Simulation summary

Crystal	Symmetry	Case	experimental value	Theory	Remark	net magnetic moment μ [μ_B/atom]
Rb$_{2}$ReF$_{6}$	No. 164	lattice parameters set to K$_{2}$ReF$_{6}$ values	-	OFR2	-	0.33
GdLuO$_{3}$	No. 194	lattice parameters set to GdScO$_{3}$ values	-	DFT-r2SCAN	-	1.40
alpha-O	-	relaxed from C2/m	-	HSE06+D3	-	1.00
MnGa4	Im-3m	-	-	LDA (VWN)	not the ground state	0.09
TiVCr$_{2}$N$_{4}$	No. 25	pressure: 3 GPa	-	DFT-r2SCAN	doubtful	0.39
L12 FePd$_{3}$	No. 221	pressure: 7.5 GPa	FePd3 (Cu3Au type, Pm-3m) at ambient pressure: saturation moment per atom 1 μB (approximate value)	r2SCAN-L	-	1.07
WCo7	Fm-3m	on the lattice of WCu7	-	DFT-r2SCAN	-	1.44
C$_{4}$H$_{12}$Br$_{4}$FeAs	No. 216	pressure: 1 GPa	-	HSE06+D3	-	0.23
ReNiSn	P-43m	-	-	SCAN	-	0.17
Pt$_{2}$PdFe$_{9}$	No. 123	-1.5% [001] uniaxial strain	-	TM	-	2.11
VCo$_{3}$	No. 139	-	-	DFT-r2SCAN	doubtful	0.72
Fe$_{3}$Al	No. 139	-	Fe3Al (Fm-3m): saturation moment per atom 1.3 μB	r2SCAN+SOC	-	1.74
Mn3FeB3C	Pm	+2.4% biaxial strain in the (001) plane, other dimensions held	-	DFT-PBEsol	-	0.80
MoReSe4	P-6m2	-	-	LAK	-	0.17
Pt2Cu2Mn	R-3m	-	-	WC	not the ground state	0.75
Fe$_{3}$Co$_{2}$Ni	No. 164	-	-	DFT-PBEsol	-	2.01